Computed values

Ba2NbWO6 (space group Fm-3m)
functional: r2SCAN+U shifted to the HSE06 gap
static refractive index n(0): 2.82
electronic dielectric constant: 7.92
refractive index at a wavelength of 589 nm: 1.32
direct-transition absorption onset at α = 1 × 10⁴ cm⁻¹: 1.59 eV
computed excess of the optical onset over the energy gap: 1.24 eV
direct-transition absorption onset at α = 10 × 10⁴ cm⁻¹: 1.67 eV